Computed values

GaP model cluster Ga(OH)2(H2O)-PH2 at the first transition state of its gallium–phosphorus bond cleavage by H3PO4 in aqueous medium, 2 further explicit waters, etchant at 1 mol/L, a path on which the metal first binds the new group; at this point: Ga-O forms | B3LYP-D4/C-PCM | Ga(central)–P(leaving) bond length: 2.315 Å | imaginary frequency magnitude: 65 cm⁻¹ | gallium–oxygen separation along the forming bond: 2.871 Å | forming bond–leaving group bond angle: 78 °